First-principles data

According to MACE-MPA-0 (machine-learned potential), TiMo3CN3 (P3m1) has an arithmetic mean of the Voigt and Reuss shear moduli of 149.2 GPa, a Young's modulus E in the Hill approximation of 391.5 GPa, a Γ-point frequency of the computational cell's topmost phonon branch of 600.5 cm-1 and a TiMo₃N₄–TiMo₃C₄ mixing energy (P6̄m2 endmembers as reference) of 32.95 meV atom⁻¹.
According to PBEsol, ordered In₀.₂₅Ga₀.₂₅Al₀.₅As₀.₂₅Sb₀.₇₅ (Pm, #6) has an arithmetic mean of the Voigt and Reuss shear moduli of 26.96 GPa, a Young's modulus E in the Hill approximation of 69.10 GPa, a Γ-point frequency of the computational cell's topmost phonon branch of 319.4 cm-1, a Ga₂Al₂AsSb₃–In₂Al₂AsSb₃ mixing energy (Pm endmembers as reference) of 4.488 meV atom⁻¹, a νH of 0.281 and an estimated Vickers hardness (empirical correlation) of 4.071 GPa.
According to SevenNet-l3i5 (machine-learned potential), Y2ScInN4 (R-3m) has an arithmetic mean of the Voigt and Reuss shear moduli of 95.41 GPa, a Young's modulus E in the Hill approximation of 242.1 GPa, an elastic stiffness constant C11 of 314.7 GPa, an elastic stiffness constant C12 of 117.5 GPa, an elastic stiffness constant C13 of 99.47 GPa and an elastic stiffness constant C33 of 308.6 GPa.
According to SevenNet-l3i5 (machine-learned potential), hafnium vanadium oxide (Hf₃VO₈) (C2/m, #12) has an arithmetic mean of the Voigt and Reuss shear moduli of 86.09 GPa, a Young's modulus E in the Hill approximation of 227.4 GPa, a Γ-point frequency of the computational cell's topmost phonon branch of 770.0 cm-1, a νH of 0.321, a speed of sound (longitudinal, polycrystalline) of 6.324 km s⁻¹ and a polycrystalline transverse sound velocity of 3.248 km s⁻¹.
According to PET-MAD-S 1.6 (machine-learned potential), intermetallic Ag₉Ga₂Sn (P3̄m1, #164) has an arithmetic mean of the Voigt and Reuss shear moduli of 16.92 GPa, a Young's modulus E in the Hill approximation of 47.24 GPa, a Γ-point frequency of the computational cell's topmost phonon branch of 158.8 cm-1, an Ag₃Ga–Ag₃Sn mixing energy (Pm3̄m endmembers as reference) of 8.092 meV atom⁻¹, a νH of 0.396 and a speed of sound (longitudinal, polycrystalline) of 3.196 km s⁻¹.
At the PBEsol level, ordered Mg₀.₂₅Zn₀.₇₅SiO₃ (C2, #5) shows an arithmetic mean of the Voigt and Reuss shear moduli of 55.10 GPa, a Young's modulus E in the Hill approximation of 137.7 GPa, a Γ-point frequency of the computational cell's topmost phonon branch of 1043 cm-1, a νH of 0.250, a speed of sound (longitudinal, polycrystalline) of 6.470 km s⁻¹ and a polycrystalline transverse sound velocity of 3.736 km s⁻¹.
At the PET-OMAD-S+D3(BJ) (machine-learned potential) level, ordered Al₀.₂₅In₀.₅Ga₀.₂₅Te₀.₂₅Se₀.₇₅ (Cm, #8) shows an arithmetic mean of the Voigt and Reuss shear moduli of 18.43 GPa, a Young's modulus E in the Hill approximation of 46.94 GPa, a Γ-point frequency of the computational cell's topmost phonon branch of 358.7 cm-1 and an In₃GaTeSe₃–Al₃GaTeSe₃ mixing energy (Cm endmembers as reference) of 10.47 meV atom⁻¹.
According to PET-OMat-S (machine-learned potential), ruthenium nickel silicide (RuNi₂Si₆) (I4/mmm, #139) has an arithmetic mean of the Voigt and Reuss shear moduli of 36.22 GPa, a Young's modulus E in the Hill approximation of 100.8 GPa, an elastic stiffness constant C11 of 207.2 GPa, an elastic stiffness constant C12 of 109.8 GPa, an elastic stiffness constant C13 of 141.2 GPa and an elastic stiffness constant C33 of 196.2 GPa.
At the SevenNet-0 (machine-learned potential) level, tungsten iridium oxide (WIr₃O₈) (R3̄, #148) shows an arithmetic mean of the Voigt and Reuss shear moduli of 72.34 GPa, a Young's modulus E in the Hill approximation of 198.8 GPa, an elastic stiffness constant C11 of 353.1 GPa, an elastic stiffness constant C12 of 191.8 GPa, an elastic stiffness constant C13 of 236.6 GPa and an elastic stiffness constant C33 of 329.4 GPa.
According to PBEsol, Al6 As1 P2 Sb3 (Pmm2, #25) has an arithmetic mean of the Voigt and Reuss shear moduli of 34.90 GPa, a Young's modulus E in the Hill approximation of 88.78 GPa, a Γ-point frequency of the computational cell's topmost phonon branch of 410.2 cm-1, an Al₂AsSb–Al₂PSb mixing energy (Pmm2 endmembers as reference) of 1.495 meV atom⁻¹, a νH of 0.272 and an estimated Vickers hardness (empirical correlation) of 5.269 GPa.
According to SevenNet-l3i5 (machine-learned potential), zinc blende Si₀.₅Ge₀.₅ has an arithmetic mean of the Voigt and Reuss shear moduli of 39.84 GPa, a Young's modulus E in the Hill approximation of 102.3 GPa, an elastic stiffness constant C11 of 122.8 GPa, an elastic stiffness constant C12 of 57.33 GPa, an elastic stiffness constant C44 of 45.45 GPa and a νH of 0.284.
At the PET-OMat-S (machine-learned potential) level, manganese antimonide (MnSb₄) (C2/m, #12) shows an arithmetic mean of the Voigt and Reuss shear moduli of 30.55 GPa and a Young's modulus E in the Hill approximation of 71.68 GPa.
According to PET-OMat-S (machine-learned potential), Co2 Ir1 Ni4 Pt1 Si8 (Pm, #6) has an arithmetic mean of the Voigt and Reuss shear moduli of 75.47 GPa, a Young's modulus E in the Hill approximation of 198.1 GPa, a Γ-point frequency of the computational cell's topmost phonon branch of 421.7 cm-1, a CoPtNi₂Si₄–CoIrNi₂Si₄ mixing energy (P21/m endmembers as reference) of -1.995 meV atom⁻¹, a νH of 0.312 and a speed of sound (longitudinal, polycrystalline) of 5.956 km s⁻¹.
At the MACE-MPA-0 (machine-learned potential) level, ordered AlSb₀.₇₅As₀.₂₅ (P4̄3m, #215) shows an arithmetic mean of the Voigt and Reuss shear moduli of 26.69 GPa, a Young's modulus E in the Hill approximation of 69.03 GPa, an elastic stiffness constant C11 of 79.96 GPa, an elastic stiffness constant C12 of 43.44 GPa, an elastic stiffness constant C44 of 34.43 GPa and a νH of 0.293.
At the PET-OMat-S (machine-learned potential) level, intermetallic Co₂Ni₃Cu₂ (R3m, #160) shows an arithmetic mean of the Voigt and Reuss shear moduli of 80.59 GPa, a Young's modulus E in the Hill approximation of 210.8 GPa, an elastic stiffness constant C11 of 325.9 GPa, an elastic stiffness constant C12 of 129.9 GPa, an elastic stiffness constant C13 of 99.36 GPa and an elastic stiffness constant C33 of 336.0 GPa.
According to revPBE, Cu3Pt (Pm-3m) has an arithmetic mean of the Voigt and Reuss shear moduli of 48.95 GPa, a Young's modulus E in the Hill approximation of 132.8 GPa, a mixing energy relative to Cu and Pt in the Fm3̄m structure of -131.7 meV atom⁻¹, a νH of 0.357, a speed of sound (longitudinal, polycrystalline) of 4.269 km s⁻¹ and a polycrystalline transverse sound velocity of 2.015 km s⁻¹.
At the r2SCAN level, scandium aluminum indium nitride (Sc₄AlInN₆) (Cmmm, #65) shows an arithmetic mean of the Voigt and Reuss shear moduli of 151.7 GPa, a Young's modulus E in the Hill approximation of 367.1 GPa and a Γ-point frequency of the computational cell's topmost phonon branch of 637.4 cm-1.
According to PET-MAD-S 1.6 (machine-learned potential), lead cadmium zinc selenide (PbCd₂Zn₃Se₆) (Cm, #8) has an arithmetic mean of the Voigt and Reuss shear moduli of 17.62 GPa, a Young's modulus E in the Hill approximation of 46.50 GPa, a νH of 0.320, a speed of sound (longitudinal, polycrystalline) of 3.370 km s⁻¹, a polycrystalline transverse sound velocity of 1.736 km s⁻¹ and an elastic Debye temperature θD of 195.1 K.
At the Stillinger-Weber (force field) level, Se1 Te2 Zn3 (P3m1, #156) shows an arithmetic mean of the Voigt and Reuss shear moduli of 28.30 GPa, a Young's modulus E in the Hill approximation of 74.76 GPa, an elastic stiffness constant C11 of 114.6 GPa, an elastic stiffness constant C12 of 54.23 GPa, an elastic stiffness constant C13 of 45.31 GPa and an elastic stiffness constant C33 of 107.5 GPa.
According to PET-MAD-S 1.6 (machine-learned potential), intermetallic Hf₄PdCd (C2/m, #12) has an arithmetic mean of the Voigt and Reuss shear moduli of 45.82 GPa and a Young's modulus E in the Hill approximation of 120.9 GPa.
At the SevenNet-0 (machine-learned potential) level, Al3InP4 (P-43m) shows an arithmetic mean of the Voigt and Reuss shear moduli of 33.09 GPa, a Young's modulus E in the Hill approximation of 87.32 GPa, an AlP–InP mixing energy (F4̄3m endmembers as reference) of 7.428 meV atom⁻¹, a νH of 0.319, an estimated Vickers hardness (empirical correlation) of 4.997 GPa and a speed of sound (longitudinal, polycrystalline) of 6.447 km s⁻¹.
According to r²SCAN+rVV10, Al5 B1 N6 (P6̄2m, #189) has an arithmetic mean of the Voigt and Reuss shear moduli of 52.24 GPa, a Young's modulus E in the Hill approximation of 135.3 GPa and a νH of 0.295.
According to MACE-MPA-0 (machine-learned potential), C3 Ge2 Si1 (Cm, #8) has an arithmetic mean of the Voigt and Reuss shear moduli of 65.43 GPa, a Young's modulus E in the Hill approximation of 169.8 GPa, a νH of 0.298, an estimated Vickers hardness (empirical correlation) of 9.879 GPa, a speed of sound (longitudinal, polycrystalline) of 6.885 km s⁻¹ and a polycrystalline transverse sound velocity of 3.695 km s⁻¹.
At the SevenNet-0+D3(BJ) (machine-learned potential) level, ordered In₀.₇₅Ga₀.₂₅Te₀.₂₅Se₀.₇₅ (Cm, #8) shows an arithmetic mean of the Voigt and Reuss shear moduli of 10.98 GPa and a Young's modulus E in the Hill approximation of 29.15 GPa.